Q: What does r²SCAN with HSE06 band edges give for a Se monovacancy in monoclinic Cu₂CdGeSe₂S₂ (C2) (growth conditions giving the lowest defect formation energy) (remark: further charges may be stable)?
A: The formation energy with Fermi level at valence band top (charge 0) is 1.51 eV.

Task: estimate the r²SCAN with HSE06 band edges result for Cl at the O position in orthorhombic ZnWO₃F₂ (Cmcm) (Wyckoff position 8f (0, 0.16, 0.11), at the chemical potential limit most favorable to the defect).
Answer: formation energy with Fermi level at valence band top (charge +1) -2.27 eV, formation energy with Fermi level at valence band top (charge 0) 1.56 eV and formation energy with Fermi level at valence band top (charge -1) 6.46 eV

Q: What does r²SCAN with HSE06 band edges give for Mg on In's site in orthorhombic LaInO3 (Pnma) (in the growth that favours it most)?
A: The formation energy with Fermi level at valence band top (charge +1) is 1.05 eV, the formation energy with Fermi level at valence band top (charge 0) is 1.51 eV and the formation energy with Fermi level at valence band top (charge -1) is 2.11 eV.

Q: What does r²SCAN with HSE06 band edges give for Nd at the Ca position in monoclinic Ca₃TeO₆ (P2₁/c) (site 4e, (x, y, z) = (0.23, 0.05, 0.74), μ limit with the lowest defect E_form)?
A: The formation energy with Fermi level at valence band top (charge +1) is -2.83 eV and the formation energy with Fermi level at valence band top (charge -1) is 6.16 eV.